DFT results

GGA-PBE run on TiMo3CN (space group Imm2) finished: a-axis lattice constant = 4.260 Å, lattice parameter b = 4.280 Å, unit-cell parameter c = 8.068 Å, ρ = 8.167 g/cm³, ⟨dNN⟩ = 2.082 Å, shortest interatomic distance d_min = 2.056 Å
HSE06 hybrid DFT run on Li4NI (space group R-3m), Ni substituting for Li (4-fold site), 25% Ni finished: calculated E_gap (HOMO-LUMO) = 0.000 eV, cell spin magnetic moment = 1 μB, max. atomic spin moment ms = 0.856 μB
GGA-PBE run on tetragonal AlAs₂Ga₂P (space group #119) finished: a-axis lattice constant = 4.003 Å, unit-cell parameter c = 17.00 Å, ρ = 4.234 g/cm³, ⟨dNN⟩ = 2.440 Å, average distance between As and its 4 nearest neighbours = 2.472 Å
GGA-PBEsol run on HT-CoLiO₂, (11-20) slab, 4.2 Å thick film finished: calculated electronic band gap = 0.0 eV
GGA-PBE run on cubic CNb, (001) slab, 11.2 Å thick film finished: ⟨dNN⟩ = 2.182 Å, slab thickness d between the centres of the outermost atoms = 9.059 Å, shortest interatomic distance d_min = 2.096 Å
GGA-PBE run on monoclinic Al₂InN₅Sc₂ (space group #12), (110) slab, 8.8 Å thick film finished: ⟨dNN⟩ = 1.976 Å, slab thickness d between the centres of the outermost atoms = 8.220 Å, shortest interatomic distance d_min = 1.871 Å
PET-OMAD-S (machine-learned potential) run on orthorhombic MoPt₂ (space group #71), (001) slab, 12.4 Å thick film finished: surface energy σ = 2.4 J/m^2
MACE-MPA-0 (machine-learned potential) run on monoclinic Al₂NiZn (space group #11), (100) slab, 12.4 Å thick film finished: surface energy σ = 1.1 J/m^2
rev-vdW-DF2 run on graphite (C) (space group #194), neutral interstitial C, vs. pure elements, 48 atoms/cell finished: E_f = 7.1 eV
PBE+D3(BJ) run on trigonal HfS₂Se₂Zr (space group #156), substitutional As on the S site (next to 3 Hf), 1/8 substitution (remark: doubtful) finished: cell spin magnetic moment = 0.311 μB, max. atomic spin moment ms = 0.061 μB
GGA-PBE run on rosiaite (O₆PbSb₂), (11-20) slab, 8.1 Å thick film finished: ⟨dNN⟩ = 2.020 Å, slab thickness d between the centres of the outermost atoms = 7.731 Å, shortest interatomic distance d_min = 1.899 Å
GGA-PBEsol run on rhombohedral CHf₂N₃Ti₂ (space group #160) finished: a-axis lattice constant = 3.111 Å, unit-cell parameter c = 30.24 Å